First-principles data

[DFT-LDA] HgZnMg2Se2Te2 (space group Amm2) (remark: doubtful: it includes the strain energy of another functional's geometry): formation energy = -0.66 eV/atom
[PET-MAD-S 1.6 (machine-learned potential)] Zn5Cu4Rh (space group P4/mmm): formation energy = -0.20 eV/atom
[PBEsol+D3(BJ)] CuAsO2 (space group P-1), 2D slab, 1-layer (remark: doubtful: it includes the strain energy of another functional's geometry): formation energy = -0.61 eV/atom
[HSE06 hybrid DFT] SnAuScS2Se (space group Cmcm): formation energy = -1.00 eV/atom
[DFT (PBEsol)] FeKS3 (space group R-3m): formation energy = -0.60 eV/atom
[SOGGA] AlInSc4 (space group P-6m2) (remark: doubtful: it includes the strain energy of another functional's geometry): formation energy = -0.38 eV/atom
[HSE06 hybrid DFT] Re3Ti5 (space group Pmm2): formation energy = -0.28 eV/atom
[MACE-MPA-0 (machine-learned potential)] CrCu2Na2Te4 (space group C2/m): formation energy = -0.41 eV/atom